Computed values

formula, space group, functional, remark, result
LiNiH2, R-3m, DFT-r2SCAN, the magnetic order is undecided, largest atomic moment 0.13 μB; magnetisation 0.05 T; size of the spin polarisation at Fermi level 31 %; lead of parallel spins over the best other order 0.4 meV per magnetic atom
cubic SrF2, Fm-3m, DFT-HSE06, -, calculated least direct gap 9.12 eV